DFT results

PtSnS₄ (C2/m)
functional: rev-vdW-DF2
bulk modulus: 44 GPa

YLuO₃ (Cm), N at the O position (site 7 of 9), sublattice concentration 1/18
functional: revPBE0
remark: doubtful
theoretical widest gap near the Fermi level: 3.102 eV

Mn8Si (I4/mmm), (110) surface, 5.2 Å film
functional: DFT-PBEsol
remark: doubtful
magnetic moment: 1.07 μB/atom

Ru₅PdGa₆ (Immm)
functional: DFT (r2SCAN)
volume: 13.6 Å³/atom

zinc thiogallate (ZnGa₂S₄) (P-42m)
functional: hybrid DFT (HSE06)
theoretical widest gap near the Fermi level: 3.139 eV
theoretical gap between filled and empty levels: 3.139 eV

ordered Al₀.₆In₀.₄As₀.₄Sb₀.₆ (Cm)
functional: vdW-DF2
hole mass (harmonic mean over directions): 0.084 m_e

TaNiP (Pnma)
functional: PBEsol+DMFT
largest lasting moment of a d shell in the paramagnet: 0.022 μB
largest instantaneous moment of a d shell: 0.983 μB

(010) Nb₄Ni surface (Fmmm), thickness t = 8.6 Å
functional: DFT-PBEsol
surface energy: 2.36 J/m2

(110) Ga₂SnTe surface (I-42d), thickness t = 8.7 Å
functional: hybrid DFT (HSE06)
ionization potential: 4.71 eV

(010) Al₂Ge₂O₇ surface (P2₁/c), thickness t = 4.8 Å
functional: rigid-ion Morse (force field)
surface energy: 1.02 J/m2

Al (R-3m), (11-20) surface, 11.4 Å film
functional: DFT (r2SCAN)
work function: 4.17 eV
observed: Al (phase not stated): work function 4.2 eV (mean of literature values)

ZnN₂H₄Te (P2₁), neutral missing H atom (site 3 of 4), 32-atom simulation cell
functional: Hartree-Fock
remark: doubtful: differences from other cells or methods may come from unequal k-meshes, smearings or other settings
largest spin moment on one atom: 0.326 μB

Cs₂AgAuBr₆ (I4/mmm)
functional: DFT (r2SCAN)
formation energy: -1.20 eV/atom

ordered Cs₀.₅Rb₀.₅AgS₀.₅Se₀.₅ (Pm)
functional: DFT (r2SCAN)
volume: 37.1 Å³/atom

ordered Ga₀.₆₂₅Al₀.₃₇₅Sb (Cm), Si at the Ga position (site 2 of 3), 20% Si-doped
functional: MGGAC
theoretical widest gap near the Fermi level: 0.955 eV
theoretical gap between filled and empty levels: 0.000 eV

YCuSTe (P21/c), (100) surface, 12.4 Å film
functional: hybrid DFT (HSE06)
ionization potential: 4.74 eV

InGaAl4Sb6 (Cm)
functional: DFT-PBEsol
volume: 30.0 Å³/atom

NbMoN (P3m1)
functional: DFT-PBEsol
bulk modulus: 255 GPa

FeNiSnO₄ (Imma), neutral missing Fe atom, 28-atom simulation cell
functional: DFT (r2SCAN)
density of states within about 0.4 eV of the Fermi level: 0.164 states/eV per atom
spin polarisation near the Fermi level: -99.85 %
net spin moment of the cell: 6 μB
largest spin moment on one atom: 3.778 μB

CuSO₃ (C2/m), N at the O position (2-fold site), sublattice concentration 1/18
functional: r2SCAN+D3(BJ)
substitution energy: 3.85 eV

Zr₂TaS₆ (C2/m)
functional: r2SCAN+D3(BJ)
lattice constant a: 13.29 Å
lattice constant b: 3.548 Å
lattice constant c: 8.513 Å
density: 4.779 g/cm³
mean distance to the nearest neighbour: 2.501 Å
β of the conventional cell: 105.8 °

(010) V₅Ge surface (Cmmm), thickness t = 18.4 Å
functional: HSEsol+SOC
work function: 4.98 eV

ordered AlP₀.₂₅As₀.₃₇₅Sb₀.₃₇₅ (Cm)
functional: DFT (r2SCAN)
lattice constant a: 26.90 Å
lattice constant b: 4.110 Å
lattice constant c: 7.125 Å

Sc₅MoN₆ (C2/m)
functional: DFT-PBEsol
lowest optical phonon at the zone centre (negative if imaginary): 182.5 cm⁻¹